Computed values

r²SCAN+rVV10 run on YAgCs₂F₆ (space group No. 225) finished: electrons' distance to the next band at their edge = 2.16 eV, holes' least distance to the next band, among the states near their edge = 0.00 eV, hole mass in the lightest direction = 4.27 mₑ, hole mass in the heaviest direction = 4.27 mₑ, distance from the holes' edge to the other spin's = 0.00 eV, holes' distance to the next band at their edge = 0.00 eV
rev-vdW-DF2 run on MoTeSe (space group No. 164) finished: energy of formation = -0.4 eV/atom
r2SCAN run on MoMnN₂ (space group No. 57) finished: density = 7.39 g/cm³, energy above competing phases = 11 meV/atom, cohesive energy = 5.24 eV/atom
r2SCAN run on InAlP2 (space group Pmn21) finished: energy of formation = -0.5 eV/atom
r2SCAN run on Sc₂YSi₂ (space group No. 139) finished: shear modulus = 50 GPa, Young's modulus = 125 GPa
r2SCAN run on BiBO₃ (space group No. 9) finished: bulk modulus = 83 GPa
r²SCAN+rVV10 run on NaSn₆Ge₂₄TcTe₃₂ (space group No. 8) finished: largest atomic moment = 1.39 μB, magnetisation = 0.00 T, lead of parallel spins over the best other order = -3 meV per magnetic atom
r2SCAN run on Ni2Te3 (space group R-3c) finished: volume = 22 Å³/atom
r2SCAN run on Pa₂Sr₂O₇ (space group No. 227) finished: shear modulus = 58 GPa, Young's modulus = 147 GPa
RPBE run on LaCaPTe (space group No. 160), (11-20) surface plane (remark: relaxed again to a volume 10% larger than its try's) finished: adsorption energy of H by RPBE = 0.43 eV
r2SCAN run on PtNiMo₂ (space group No. 51), (112) surface plane, spin-unpolarized finished: surface energy = 2.7 J/m2
r2SCAN run on Lu3Bi(BO3)4 (space group R3), (10-11) surface finished: surface energy = 0.9 J/m2